First-principles data

With r2SCAN ΔSCF on r2SCAN+rVV10 geometries, we obtain for a surface Si atom (bonded to 3 Si, and to Sb of the adsorbate; level with the adsorbate-free surface's top heavy atom) beside the adsorbed product of the step Si-H* + Sb(OEt)3 → Si-Sb(OEt)2* + EtOH on H/Si(100)-(2×1) (1 ML, one H per dimer atom) (coverage 0.85 per nm²) (remark: its lab check passed, but had no case like this; the product may have lower forms; less sure, as electrons probably drifted into a level that the hole pulls down) an E_B(Si 2p3/2) (adsorbate-free surface E_vac = 0, calibrated to one experimental line) of 103.88 eV, a silicon 2p3/2 core-electron binding energy shift (ΔCEBE) from the same level in the substrate of 0.03 eV and a Si 2p3/2 final-state shift vs. the substrate line of 0.03 eV.